Computed values

Q: What does hybrid DFT (HSE06) give for TaNi$_{2}$Al$_{5}$(100) [I4/mmm, tetragonal] (t$_{film}$ = 7.9 Å)?
A: The density of states within about 0.2 eV of the Fermi energy is 0.270 states/eV per atom.

Q: What does hybrid DFT (HSE06) give for the (001) surface of ZnAs2 [P43212] (9.7 Å film)?
A: The E$_{vac}$ − E$_{CBM}$ is 3.32 eV.

Q: What does DFT (LDA) give for CrRh$_{2}$(0001) [P6$_{3}$/mmc, hexagonal] (t$_{film}$ = 12.7 Å)?
A: The density of states within about 0.2 eV of the Fermi energy is 0.788 states/eV per atom.

Q: What does hybrid DFT (HSE06) give for SrCa$_{5}$O$_{6}$(010) [C2/m, monoclinic] (t$_{film}$ = 10.3 Å)?
A: The theoretical VBM–CBM gap is 3.33 eV.

Task: estimate the DFT (LDA) result for a two-dimensional crystal of SbAsTe$_{3}$ [C2/m, monoclinic] (1-layer-thick film).
Answer: VBM depth below vacuum 4.73 eV

Q: What does DFT-PBEsol give for AgAl6 [R-3m]?
A: The density of states within about 0.2 eV of the Fermi energy is 0.379 states/eV per atom, the G$_{VRH}$ is 31.09 GPa, the VRH Young's modulus is 83.60 GPa, the stiffness matrix element C11 is 123.2 GPa, the stiffness matrix element C12 is 67.38 GPa and the stiffness matrix element C13 is 72.89 GPa.

Task: estimate the GAM result for ordered In$_{0.25}$Ga$_{0.75}$Se [Pm$\bar{3}$m, cubic].
Answer: V/N 25.0 Å³ per atom

Task: estimate the DFT (r2SCAN) result for Ag$_{3}$Al$_{5}$(010) [Cm, monoclinic] (t$_{film}$ = 5.8 Å).
Answer: density of states within about 0.2 eV of the Fermi energy 0.332 states/eV per atom

Q: What does HISS give for Sc$_{6}$In$_{2}$O [Fm$\bar{3}$m, cubic]?
A: The density of states within about 0.4 eV of the Fermi energy is 0.857 states/eV per atom.

Q: What does LC-ωPBE give for ordered Rb$_{0.5}$K$_{0.5}$MgBi [P4mm, tetragonal]?
A: The theoretical widest band gap in the vicinity of the Fermi level is 4.697 eV and the theoretical HOMO-LUMO gap is 4.697 eV.

Q: What does SOGGA11 give for a substitutional germanium impurity at the carbon site ($\mathrm{Ge_{C}}$) (site 2 of 3) in Nb$_{2}$Ti$_{3}$C$_{5}$ [R$\bar{3}$m, rhombohedral] (substitution level 1/20)?
A: The density of states within about 0.4 eV of the Fermi energy is 0.316 states/eV per atom.

Q: What does hybrid DFT (HSE06) give for a (100) thin film of KLiS (approx. thickness 13 Å, Rb instead of the outermost K)?
A: The E$_{vac}$ − E$_{CBM}$ is 1.18 eV.

Task: estimate the r²SCAN+SOC result for the (100) surface of HfTaSi [P4/nmm] (7.6 Å film).
Answer: surface energy γ 2.63 J/m^2

Q: What does vdW-DF-C09 give for TiCoNiZn [I$\bar{4}$m2, tetragonal] (remark: doubtful: it includes the strain energy of another functional's geometry)?
A: The formation enthalpy is -0.45 eV per atom.

Task: estimate the DFT (r2SCAN) result for InGaNAs(010) [Cm, monoclinic] (t$_{film}$ = 5.5 Å).
Answer: E$_{vac}$ − E$_{CBM}$ 4.30 eV

Q: What does hybrid DFT (HSE06) give for Sn3SiSe8 [C222] (remark: doubtful: it includes the strain energy of another functional's geometry)?
A: The formation enthalpy is -0.12 eV per atom.

Q: What does DFT (r2SCAN) give for a substitutional phosphorus impurity at the oxygen site ($\mathrm{P_{O}}$) (next to 1 Ge) in CaTiGeO$_{5}$ [C2/c, monoclinic] (substitution level 1/20)?
A: The lattice parameter a is 6.688 Å, the unit-cell edge length b is 9.033 Å, the cell parameter along the c axis is 7.339 Å, the average distance from the dopant site to its nearest neighbor is 2.164 Å and the volumetric strain based on volume per atom is 4.079 %.

Task: estimate the HSE06+D3(BJ) result for a two-dimensional crystal of vanadium pentoxide (V$_{2}$O$_{5}$) [P2$_{1}$/c, monoclinic] (N = 2 layers).
Answer: VBM depth below vacuum 9.89 eV

Q: What does HISS give for the (010) surface plane of strontium trisulfide (SrS$_{3}$) [Aea2, orthorhombic] (t$_{film}$ = 12.1 Å)?
A: The theoretical VBM–CBM gap is 2.71 eV.

Q: What does DFT (r2SCAN) give for a substitutional phosphorus impurity at the sulfur site ($\mathrm{P_{S}}$) (site 2 of 6) in Pb$_{3}$Cd$_{5}$S$_{6}$Te$_{2}$ [Cm, monoclinic] (substitution level 1/12)?
A: The lattice parameter a is 29.47 Å, the unit-cell edge length b is 4.307 Å, the cell parameter along the c axis is 7.272 Å, the average distance from the dopant site to its 4 nearest neighbors is 2.563 Å and the volumetric strain based on volume per atom is -0.463 %.

Task: estimate the DFT-PBEsol result for NaSrPb$_{3}$B$_{3}$N$_{6}$ [R$\bar{3}$m, rhombohedral].
Answer: formation enthalpy -0.35 eV per atom

Q: What does PBEsol+DMFT give for RuIrCo4 [Amm2]?
A: The largest persistent d-electron local moment in the paramagnet is 0.657 Bohr magnetons, the largest equal-time local magnetic moment of any d shell is 1.611 Bohr magnetons and the quasi-particle mass in units of the bare band mass is 1.891.

Task: estimate the DFT (r2SCAN) result for a substitutional ruthenium impurity at the silicon site ($\mathrm{Ru_{Si}}$) in pyrite-type SiN$_{2}$ (substitution level 1/16) (remark: doubtful).
Answer: largest local magnetic moment (spin contribution) 1.205 Bohr magnetons

Q: What does N12-SX give for magnesium orthostannate (Mg$_{2}$SnO$_{4}$) [Cmc2$_{1}$, orthorhombic]?
A: The theoretical VBM–CBM gap is 4.60 eV.

Task: estimate the MACE-MPA-0 (machine-learned potential) result for RbTlI$_{2}$ [R3m, rhombohedral].
Answer: V/N 48.8 Å³ per atom

Task: estimate the PET-OMat-S (machine-learned potential) result for a substitutional manganese impurity at the hafnium site ($\mathrm{Mn_{Hf}}$) (site 1 of 3) in HfTaC$_{2}$ [P3m1, trigonal] (substitution level 1/9).
Answer: substitution energy 3.59 eV

Q: What does r²SCAN+rVV10 give for a neutral hafnium vacancy ($\mathrm{V_{Hf}}$) in HfAuAg [I4mm, tetragonal] (27-site supercell, all Δμ = 0 relative to the elemental phases)?
A: The formation energy E$_{f}$ is 0.99 eV.

Q: What does HSEsol give for IrPt$_{3}$(100) [P4/nmm, tetragonal] (t$_{film}$ = 4.1 Å) (remark: doubtful: it includes the strain energy of another functional's geometry)?
A: The surface energy γ is 2.67 J/m^2.

Q: What does DFT-PBEsol give for Fe$_{4}$Pt$_{4}$Ni(100) [I4/mmm, tetragonal] (t$_{film}$ = 8.1 Å)?
A: The net spin moment is 1.56 μB per atom.

Task: estimate the hybrid DFT (HSE06) result for ordered In$_{0.2}$Ga$_{0.8}$P$_{0.4}$As$_{0.6}$(100) [I$\bar{4}$m2, tetragonal] (t$_{film}$ = 8.0 Å).
Answer: VBM depth below vacuum 5.47 eV

Q: What does HSE06+D3(BJ) give for a substitutional arsenic impurity at the selenium site ($\mathrm{As_{Se}}$) (site 3 of 5) in ordered HfPtSe$_{2.5}$Te$_{1.5}$ [Pm, monoclinic] (substitution level 1/10)?
A: The density of states within about 0.4 eV of the Fermi energy is 0.154 states/eV per atom.

Task: estimate the DFT (r2SCAN) result for a (001) thin film of RuFeIr$_{3}$ (film thickness ~10 Å, plane indexed on the ordered lattice, Pt replacing the outermost Ir atoms) (remark: doubtful).
Answer: net spin moment 0.36 μB per atom